Calculated properties

DFT-r2SCAN gives ScInGa2N4(010) surface (space group #12) (slab thickness = 7.8 Å) an average nearest-neighbor distance ⟨d_NN⟩ of 2.072 Å, an extent of the slab's atomic coordinates along the surface normal of 6.585 Å and a shortest nearest-neighbor distance of 2.011 Å.

DFT (LDA) gives the Pb_Sb defect in CsCaSbCl6 (space group #149) (x_Pb = 16.7%) a calculated largest energy gap near the Fermi level of 3.387 eV and a calculated E_gap (HOMO-LUMO) of 0.000 eV.

DFT-HSE06 predicts that a (001) film of PbF3 (about 9 Å thick, with Cl for the outermost F) has a VBM depth below vacuum of 8.5 eV.

MS-B86bl gives the Cu_Co defect (site 3 of 3) in FeCo3B4 (space group #6) (x_Cu = 16.7%) a density of states N(E) averaged over approximately E_F ± 0.4 eV of 0.361 states/eV per atom, a degree of spin polarisation around E_F of -8.40 %, a total spin moment m_s of the cell of 1.532 Bohr magnetons and a maximum local spin moment of 1.074 Bohr magnetons.

DFT-PBEsol predicts that Y2Hf2Ir3 (space group #166) has a density of states N(E) averaged over approximately E_F ± 0.2 eV of 0.402 states/eV per atom, a Hill shear modulus of 60.39 GPa, an isotropic Young's modulus in the Voigt–Reuss–Hill (VRH) scheme of 155.3 GPa, an elastic constant C11 of 229.9 GPa, an elastic constant C12 of 95.10 GPa and an elastic constant C13 of 85.17 GPa.

DFT-r2SCAN predicts that the neutral In_Al defect (next to 2 As and 2 Sb) in In2AlAsSb2 (space group #6) (24-atom simulation cell) has a mean radial displacement of the defect's first coordination shell (positive outward) of 0.116 Å and a maximum host-atom displacement Δr_max of 0.133 Å.

DFT-HSE06 predicts that BiAlO3(001) surface (space group #54) (slab thickness = 4.9 Å) has a calculated lowest direct bandgap of 3.715 eV.

DFT-r2SCAN predicts that V3Mo2(11-20) surface (space group #166) (slab thickness = 4.2 Å) has an electron work function of 4.5 eV.

DFT-PBEsol gives ZrAuIn (space group #194) (remark: without LO-TO splitting) a top zone-centre optical mode of 178 1/cm.

optB88-vdW predicts that Cd substituting for Ga in Cu2InGaSe4 (space group I-42m) (1 in 4) (remark: doubtful: it includes the strain energy of another functional's geometry) has a substitutional energy of 0.5 eV.

DFT-r2SCAN predicts that the Ta_Y defect in y-YPS (1 out of 8) has a substitutional energy of 6.3 eV.

HSEsol predicts that thortveitite-type scandium digermanate(110) surface (space group #12) (slab thickness = 15.4 Å) has a calculated bandgap of 5.9 eV.